First-principles data

[r2SCAN-L] ZnS (space group P3m1), +2.4% biaxial strain in the (0001) plane, other dimensions held: calculated Eg = 2.21 eV; vs expt.: unstrained ZnS (zincblende, F-43m): band gap 3.54 eV (300 K, direct)
[sX-LDA] Sc₂O₂S (scandium oxysulfide) (space group P3̄m1), +3% (0001) biaxial strain, out-of-plane dimension fixed: calculated Eg = 2.92 eV
[GW (G0W0 from r2SCAN)] Li₂HgSnSeTe₃ (space group Cm), +0.8% strain applied along the [010] axis: calculated Eg = 1.48 eV
[mBJ] beta-PbO (space group Pbcm): calculated Eg = 2.85 eV; vs expt.: band gap 2.67 eV (orthorhombic, 300 K, indirect)
[hybrid DFT (HSE06)] CeSeH (space group P6₃/mmc) (remark: doubtful): calculated Eg = 1.67 eV
[hybrid DFT (HSE06)] orthorhombic lanthanum gallate, +1.5% (001) biaxial strain, out-of-plane dimension fixed: calculated Eg = 5.13 eV; vs expt.: unstrained LaGaO3 (orthorhombic perovskite, Pnma): band gap 4.4 eV
[optB88-vdW] ordered SnS₀.₂₅Se₁.₇₅ (space group P3m1), at the lattice parameters of Pt₄SSe₇: calculated Eg = 0.00 eV
[r2SCAN+D3(BJ)+SOC] TiPtS2Se2 (space group P3m1): calculated Eg = 0.17 eV